When a MnP-type PdSi(0 0 1) slab (#62) (9.1 Å thick film) is calculated with optB88-vdW, the workfunction is 4.7 eV. We ran HSE06@PBE on a Ge2SSnTe2(0 1 0) slab (#8) (8.4 Å thick film) and found that its E_vac − E_CBM is 3.8 eV. When a Se_{As} center (site 1 of 2) in As2Ga3N (#156) (site fraction 1/8) is calculated with GGA-PBE, the DOS near EF (about ±0.4 eV) is 0.089 states/eV per atom. We ran GGA-PBE on an AlRu2Ta(1 1 0) slab (#123) (4.4 Å thick film) and found that its DOS near EF (about ±0.2 eV) is 0.927 states/eV per atom. We ran LAK on a Ge2SeSnTe2(11-20) slab (#156) (4.2 Å thick film) and found that its E_vac − E_CBM is 3.8 eV. We ran GGA-PBEsol on the (11-20) surface of VSiC2 (R3m) (4.6 Å film) and found that its workfunction is 4.8 eV. When an orthorhombic perovskite GaLaO3(1 0 0) slab (11.0 Å thick film) is calculated with GGA-PBE, the valence band maximum below the vacuum level is 5.9 eV. When a Ti_{Ta} center (site 2 of 2) in LuO8Ta2Y (#3) (site fraction 1/4) is calculated with GGA-PBE, the cell spin magnetic moment is 0.970 Bohr magnetons and the maximum atom-resolved spin moment is 0.117 Bohr magnetons. When a N3NbTi2(1 0 0) slab (#12) (6.5 Å thick film) is calculated with SevenNet-0 (machine-learned potential), the E_surf is 0.9 J/m2. When a neutral N vacancy (site 1 of 4) in Mg2SnSiN4 (Pc) (32-atom cell, from the pure elements) is calculated with BLYP (remark: doubtful: it includes the strain energy of another functional's geometry), the defect formation energy is 4.7 eV. We ran MACE-MPA-0 (machine-learned potential) on OSSrZn (#63) and found that its GH is 34.82 GPa and its Young's modulus E in the Hill approximation is 87.21 GPa. When an atomically thin sheet of 3R-NbS2 (layer count 4) is calculated with r2SCAN+D3(BJ), the average nearest-neighbor distance ⟨dNN⟩ is 2.471 Å, the vertical distance between the top and bottom atoms is 21.29 Å and the average layer spacing d_avg is 6.062 Å. When Al2Ga2SSe5 (#8) is calculated with GGA-PBE (remark: doubtful), the harmonic mean of the directional hole effective masses is 0.972 m_0. We ran GGA-PBEsol on a C_{N} center in N2TiW (#187) (12.5% C doping) and found that its unit-cell parameter a is 2.855 Å, its c-axis lattice parameter is 5.574 Å, its average bond length at the dopant site (6 nearest neighbors) is 2.156 Å and its volumetric strain based on volume per atom is 0.707 %. We ran HSE06 hybrid DFT on AlAs2Ga2Sb (#156) and found that its theoretical VBM–CBM gap is 0.6 eV. We ran DFT-LDA on a sheet of Ge2SSe (Pmc21) (1 layer) and found that its E_vac − E_CBM is 3.7 eV. We ran GGA-PBE on a GePt2Si(1 0 0) slab (#31) (3.7 Å thick film) and found that its average nearest-neighbor distance ⟨dNN⟩ is 2.471 Å, its separation of the film's two opposite outermost atomic planes is 2.999 Å and its minimum atomic pair distance r_min is 2.434 Å. We ran DFT-LDA on the (100) surface of Ga5P4Sb (I-4m2) (7.9 Å film) and found that its valence band maximum below the vacuum level is 4.7 eV. When a sheet of Hf3SeS5 is calculated with GGA-PBEsol, the valence band maximum below the vacuum level is 6.1 eV. We ran PET-MAD-S 1.6 (machine-learned potential) on an AlCInTe(11-20) slab (#160) (3.9 Å thick film) and found that its E_surf is 0.6 J/m2. We ran r2SCAN meta-GGA on a neutral Ge vacancy (site 2 of 2) in R8 Ge (R-3) (32-atom cell) and found that its DOS near EF (about ±0.4 eV) is 0.195 states/eV per atom. We ran HSE06 hybrid DFT on a chalcopyrite As2SnZn(1 1 0) slab (6.2 Å thick film) and found that its theoretical VBM–CBM gap is 0.5 eV. When bulk As2SnZn (I-42d) is measured, the band gap is 0.73 eV. We ran GGA-PBE on a NiRu(10-10) slab (#166) (5.3 Å thick film) and found that its workfunction is 4.7 eV. We ran GGA-PBEsol on a Ni3Pd2PtSi3(0 1 0) slab (#38) (15.9 Å thick film) (remark: doubtful: it includes the strain energy of another functional's geometry) and found that its E_surf is 2.1 J/m2. When AlBaGa7Sr (#8) is calculated with PBE+D3(BJ) (remark: doubtful: it includes the strain energy of another functional's geometry), the mixing energy relative to BaSrGa8 and BaSrAl8 in the C2/m structure is -9.769 meV/atom. When an atomically thin sheet of Al5GaSe6 is calculated with PBE0@PBE (remark: doubtful), the E_vac − E_CBM is 3.1 eV. We ran GGA-PBEsol on a NiPd(11-20) slab (#187) (5.3 Å thick film) and found that its magnetic moment is 0.6 μ_B/atom. When Li3PSe4 (#121) is calculated with GGA-PBE, the formation energy per atom is -0.8 eV per atom. When the (010) surface of MgCd2SeTe2 (Cm) (4.5 Å film) is calculated with GGA-PBEsol, the E_vac − E_CBM is 3.4 eV. We ran DFT-LDA on a Ni3Sb2Sn2(0 0 1) slab (#12) (10.2 Å thick film) and found that its E_surf is 0.9 J/m2. When a Sc_{Y} center in elpasolite F6NaRb2Y (#225) (site fraction 1/4) is calculated with r2SCAN meta-GGA, the substitution energy is 0.1 eV. We ran PBEsol+U+D3 on an AgCu3O2(1 1 0) slab (#64) (8.8 Å thick film) (remark: doubtful: it includes the strain energy of another functional's geometry) and found that its E_surf is 1.5 J/m2.